DFT results

Q: What does DFT-r2SCAN give for Li$_{4}$PbPdO$_{6}$ (C2)?
A: The stiffness coefficient c$_{11}$ is 205 GPa, the stiffness coefficient c$_{12}$ is 68.0 GPa, the stiffness coefficient c$_{13}$ is 45.8 GPa, the stiffness coefficient c$_{22}$ is 166 GPa, the stiffness coefficient c$_{23}$ is 38.6 GPa and the stiffness coefficient c$_{33}$ is 162 GPa.

Task: estimate the DFT-r2SCAN result for RbPO$_{3}$ (P2$_{1}$/c).
Answer: first-order pressure coefficient of the electronic gap 118 meV/GPa, calculated dE_g/d ln V -3.10 eV, calculated derivative of the smallest direct gap with respect to ln V -3.24 eV and bulk modulus (K) 26.2 GPa